Simulation summary

strontium tantalum oxide (SrTa2O6) (space group P4/mmm) ((001) plane strained biaxially by +2%) was studied in DFT-HSE06, where its theoretical min. direct gap equals 4.140 eV, its median of the optical transition energies equals 9.187 eV, its elastic strain energy equals 14.95 meV/atom and its mean biaxial stress (tension positive) equals 8.762 GPa. Experimentally, unstrained SrTa2O6 (orthorhombic, Pnma) has a band gap of 4.4 eV.
Within DFT-PBEsol, barium palladium rhodium germanide (BaPdRhGe2) (space group F222) (ordered variant in I-4m2) is found to have a density of electronic states g(E) within roughly 0.4 eV on either side of the Fermi level of 0.607 states/eV per atom.
Within HISS, Mn2CoS2O4 (space group Cm) (-0.8% [010] uniaxial strain) is found to have a theoretical band gap of 0.0 eV.
Within DFT-r2SCAN, intermetallic AuZn2Ag (space group P4/mmm) is found to have a density of electronic states g(E) within roughly 0.2 eV on either side of the Fermi level of 0.232 states/eV per atom, a mean Fermi velocity ⟨v_F⟩ of 14.16 10⁵ m/s, a polycrystalline shear modulus in the Voigt-Reuss-Hill approximation of 24.89 GPa, a VRH Young's modulus of 69.83 GPa, a C11 of 127.8 GPa and a C12 of 116.9 GPa.
Fe3Co3Pt2Ni2 (space group P4mm) was studied in MACE-MPA-0 (machine-learned potential), where its polycrystalline shear modulus in the Voigt-Reuss-Hill approximation equals 74.48 GPa, its VRH Young's modulus equals 199.3 GPa, its C11 equals 264.1 GPa, its C12 equals 155.0 GPa, its C13 equals 191.2 GPa and its C33 equals 240.6 GPa.
Within DD-RSH-CAM, C3H9ClSi (space group P2_1/m) is found to have a theoretical min. direct gap of 9.780 eV.
MgAg3 (space group Pmmn) was studied in PET-MAD-S 1.6 (machine-learned potential), where its lowest q = 0 optical phonon frequency ν_opt (minus sign if imaginary) equals 68.05 cm^-1.
In2Al2STe3 (space group P3m1) (+2% biaxial (0001) strain at constant perpendicular cell length) was studied in PBEsol+D3(BJ), where its electron effective mass m* equals 0.17 m_0.
Within DFT-HSE06, In5SbAs4 (space group I4/mmm) (at 2 GPa) is found to have a theoretical band gap of 0.0 eV.
intermetallic Rh5Mn (space group P-3m1) was studied in PBEsol+DMFT, where its theoretical band gap equals 0.0 eV.
Within optB88-vdW, intermetallic MoCu3 (space group P6_3/mmc) is found to have a density of electronic states g(E) within roughly 0.2 eV on either side of the Fermi level of 0.805 states/eV per atom.
weberite-type La3TaO7 was studied in N12-SX, where its theoretical min. direct gap equals 5.185 eV. Measurements on La3TaO7 (Cmcm) find a band gap of 4.6 eV (orthorhombic weberite).